Computed values

[MACE-MPA-0 (machine-learned potential)] SnCa2O4 (Pbam, orthorhombic), phosphorus-on-tin substitution (PSn), substituted fraction x = 1/4: substitution energy = 0.99 eV